Q: What does transition-state theory on r²SCAN+rVV10 give for the reaction [C2H6N]* + HfCl4 → Cl* + [C2H6N]HfCl3* at a full inhibitor layer of (dimethylamino)trimethylsilane (bound by SiMe3(NMe2) → SiC3H9* + C2H6N*; 0.8 per nm²) on pristine amorphous HfO2 (1.19 nm² surface unit cell, gas-phase pressure of 10 Pa) (remark: not checked against measurements; a higher saddle may lie on the way; an upper limit; one patch of a glass that a learned potential made; with estimated vibrations)?
A: The log10 γ (γ = reaction probability per collision) at 250 °C is 0.0.

Q: What does transition-state theory on r²SCAN+rVV10 give for the reaction [C4H9S]* + ZrCl4 → Cl* + [C4H9S]ZrCl3* at a full inhibitor layer of butanethiol (bound by BuSH → C4H9S* + ½ H2; 5.6 per nm²), less one molecule per cell, on clean TiN(100) (1.78 nm² surface unit cell, gas-phase pressure of 10 Pa) (remark: not checked against measurements; from a constrained structure, not a true saddle; the reference layer relaxed to a lower form; with estimated vibrations)?
A: The log10 γ (γ = reaction probability per collision) at 250 °C is -12.5.

Q: What does transition-state theory on optB88-vdW//r²SCAN+rVV10 give for the reaction [C5H7O2]* + Ru(chd)(CO)3 → [C5H7O2]Ru(chd)(CO)2* + CO (Ru(chd)(CO)3 = tricarbonyl(1,3-cyclohexadiene)ruthenium) at a full inhibitor layer of acetylacetone (enol) (bound by Hacac + NH2* → C5H7O2* + NH3; 3.4 per nm²) on amorphous Si3N4 with 4.3 NH2 and 4.3 NH per nm² (1.16 nm² cell, gas at 10 Pa) (remark: not checked against measurements; its edge-sharing tetrahedra may be unusually reactive; no saddle was found; one patch of a glass that a learned potential made; the products lie above the transition state; the slab has a lower form; with estimated vibrations)?
A: The log10 γ (γ = reaction probability per collision) at 250 °C is -10.0.

Q: What does transition-state theory with Eckart tunneling on ωB97M-V//ωB97X-D3(BJ) (ωB97X-V for some structures) give for the gas-phase oxidative-addition pathway from Mo(CO)5 + Si2H6 to Mo(SiH3)2(CO)5 (remark: this method missed its lab check on rates; overstated, as the saddle lies below the reactants; may be far slower at low pressure)?
A: The log₁₀ reaction probability per collision (100 °C, high-pressure limit) is -2.9, the log₁₀ reaction probability per collision (200 °C, high-pressure limit) is -3.3, the log₁₀ reaction probability per collision (300 °C, high-pressure limit) is -3.6 and the log₁₀ reaction probability per collision (400 °C, high-pressure limit) is -3.7.